First-principles data

Crystal & Space group & System & Functional & Remark & Result \\
\hline
aluminum niobium oxide AlNbO$_4$ & Cmmm, no. 65 & biaxially strained by +1% in the (001) plane & PBE & - & orientationally averaged effective hole mass (harmonic average) 1.769 m_0; total energy per atom referenced to zero strain 2.287 meV atom⁻¹; average in-plane stress (σ$_{xx}$ + σ$_{yy}$)/2 (tensile > 0) 3.770 GPa \\
TaVO5 & Pnma & - & r²SCAN & doubtful & orientationally averaged effective hole mass (harmonic average) 1.998 m_0 \\
Ga$_2$Al$_2$P$_3$As & Pm, no. 6 & +1.6% uniaxial deformation along [100] & PBE & - & orientationally averaged effective hole mass (harmonic average) 0.282 m_0; total energy per atom referenced to zero strain 2.606 meV atom⁻¹; axial stress under uniaxial loading (tensile positive) 2.368 GPa \\
lithium tantalum oxide Li$_7$TaO$_6$ & R3, no. 146 & +1.5% uniaxial deformation along [0001] & LDA & - & orientationally averaged effective hole mass (harmonic average) 1.132 m_0; total energy per atom referenced to zero strain 0.887 meV atom⁻¹; axial stress under uniaxial loading (tensile positive) 2.410 GPa \\
ordered Sc$_{0.5}$Al$_{0.5}$N & R3m, no. 160 & - & WC & doubtful & orientationally averaged effective hole mass (harmonic average) 2.237 m_0 \\
ScAlIn2O6 & R3 & +2.4% biaxial strain in the (10-10) plane & PBEsol & doubtful & orientationally averaged effective hole mass (harmonic average) 2.663 m_0 \\
rubidium zirconium selenide Rb$_4$ZrSe$_4$ & P-43m, no. 215 & - & PBEsol & doubtful & orientationally averaged effective hole mass (harmonic average) 4.956 m_0 \\
TlPbCl2Br & Pmma & - & GLLB-SC & doubtful & orientationally averaged effective hole mass (harmonic average) 0.443 m_0 \\
yttrium gallium nitride Y$_2$GaN$_3$ & I4/mmm, no. 139 & - & WC & - & orientationally averaged effective hole mass (harmonic average) 0.361 m_0; G$_{Hill}$ 106.5 GPa; VRH Young's modulus 261.7 GPa; single-crystal elastic constant C11 305.8 GPa; single-crystal elastic constant C12 60.53 GPa \\
strontium calcium titanium oxide SrCaTi$_2$O$_6$ & P4/mmm, no. 123 & - & revPBE & doubtful & orientationally averaged effective hole mass (harmonic average) 1.173 m_0 \\
PbTiO2Te & P4mm & - & RPBE & doubtful: the gap is so narrow that the bands may be inverted & orientationally averaged effective hole mass (harmonic average) 0.480 m_0 \\
scandium yttrium aluminum nitride Sc$_3$Y$_2$AlN$_6$ & P3m1, no. 156 & - & PBE & - & orientationally averaged effective hole mass (harmonic average) 0.494 m_0 \\